magnesium cadmium zinc selenide Mg₂CdZnSe₄ (No. 123) | r2SCAN+rVV10 | cell volume per atom 21 Å^3/atom
LiBr (F-43m) | PBE0 | computed band gap Eg 6.9 eV [measured: LiBr (Fm-3m): band gap 7.9 eV]
β-silicon nitride | HSE06@PBE | computed band gap Eg 5.8 eV [measured: Si3N4 (amorphous): band gap 5.0 eV (approximate value)]
MgFe₂O₄ (magnesium ferrite) (No. 227) | PBE (remark: not the ground state) | D_calc 4.290 g/cm3 | mean nearest-neighbour (NN) spacing 2.007 angstrom | lattice parameter a 8.524 angstrom | Mg-site bond length averaged over the 4 nearest neighbours 1.989 angstrom [measured: density 4.547 g/cm³ (spinel, X-ray), a = 8.36 Å (cubic)]
InGa3N3As (P3m1), +2.4% uniaxial strain along [0001], other dimensions held | MS2 | computed band gap Eg 0.0 eV
MoAs₂ (molybdenum diarsenide) (No. 205) | LAK | density of states N(E) averaged over approximately EF ± 0.4 eV 0.590 states/eV per atom | spin polarisation near the Fermi level 45.63 % | highest spin moment of any atom 2.287 μ_B
Be3La2Sb4 (P-6m2) | PBEsol | D_calc 5.119 g/cm3 | mean nearest-neighbour (NN) spacing 2.560 angstrom | lattice parameter a 8.248 angstrom | c-axis length 4.360 angstrom | average distance from the Sb site to its first coordination shell 2.391 angstrom
Ge₂Ga₂O₅ (No. 164), at 0.5 gigapascals | rev-vdW-DF2 | cell volume per atom 12 Å^3/atom